First-principles data

## clean Si0.5Ge0.5(100)-p(2×2) with buckled dimers, etch step (*Ge)2(*SiCl)GeCl → (*Ge)2GeCl2 + *Si (Cl moving from its neighbour; once the site has reacted with 1 Cl2), simulation cell of 1.22 nm²
RPBE//r²SCAN+rVV10 results
remark: r2SCAN+rVV10 missed its lab check on barriers; one random arrangement of the alloy; other bonds change too; the product isn't quite the equation's
backward activation energy E_a,b: 1.72 eV

## mono-Cl-terminated Si(100)-(2×1) (one Cl bonded to each dimer atom), etch step Cl(g) → Cl (on its neighbour Si), with the surface's Si-Si parted (the first reaction of Cl• near the C-Si back bond of (*Si)2CCl2; once the site has reacted with 1 Cl2; C in place of the reacting Si atom), surface area of 1.18 nm² per cell
RPBE//r²SCAN+rVV10 results
remark: r2SCAN+rVV10 missed its lab check on barriers; a lower path may exist; another bond may react more easily; includes the strain of a crowded layer; its electronic state is in doubt; semilocal DFT tends to lower or remove radicals' barriers; the etchant has already bound at the start; the path was followed in a higher electronic state; the saddle covers only part of the step; the saddle may be that of another motion
activation barrier in the reverse direction: 0.98 eV

## an N vacancy near the interface of HfO2 on GaN(0001), 0.9 Å into the GaN from interface 2, the N face, (000-1), of GaN against HfO2, total charge +2, reaction: H in the N vacancy → the vacancy + H on a nearby anion
r2SCAN meta-GGA results
remark: one path at one site in one model; the products have a lower arrangement; not checked against measurements
energy of the transition state relative to the final state: 1.07 eV
ΔE_rxn: 0.92 eV

## β-Si3N4(0001) with 6.0 NH2 and 6.0 NH per nm², etch step (*N)SiF3 + HCl(g) + H2O(g) → *NH + H2O(g) + SiClF3(g) (HCl breaking the last Si-N back bond, with H2O as the proton's relay; once the site has reacted with 2 HF; the site also has a dative bond), 1.50 nm² cell
HSE06-D3(BJ)//r²SCAN+rVV10 results
remark: r2SCAN+rVV10 missed its lab check on barriers; a higher saddle may lie on the way; other bonds change too; the by-product is still bonded; the reference surface relaxed to a lower form; the saddle covers only a later part of the step; the saddle covers only part of the step
E_a,rev (from the adsorbed products): 1.02 eV